DFT results

Ba₃PaF₁₀ [No. 63] by r2SCAN meta-GGA => magnetisation 0.049 T
Ni9InSi2 [P4/mmm] by r2SCAN meta-GGA => magnetisation 0.11 T, spin polarisation at Fermi level -68 %